{"compound": "reaction of the Ga2O3 model cluster Ga(OH)2(H2O)-OGa(OH)2(H2O) with HF2⁻ and NH4⁺ in water that breaks the Ga–O bond", "system": "3 more waters included explicitly, 1 mol dm⁻³ etchant with its components already associated, metal first takes up the new ligand", "method": "r²SCAN-D4/SMD//B3LYP-D4", "remark": "this method missed its lab check; includes the metal's uptake of water; the metal may hold too few waters; forms with a further bridge, which can be much lower, were left out", "Gibbs energy ΔG of the post-reactive complex relative to the reactants at infinite separation (25 °C) [kJ mol⁻¹]": -32.5}
{"compound": "aqueous-phase Si–O hydrolysis of the borosilicate glass model SiF3–OB(OH)2 with H3O⁺ as the acid", "system": "3 additional explicit water molecules, 1 M etchant, associative mechanism", "method": "r²SCAN-D4/SMD//B3LYP-D4", "remark": "this method missed its lab check; probably too high, as the hydronium must stay beside the bond", "Gibbs energy ΔG of the post-reactive complex relative to the reactants at infinite separation (25 °C) [kJ mol⁻¹]": 34.8}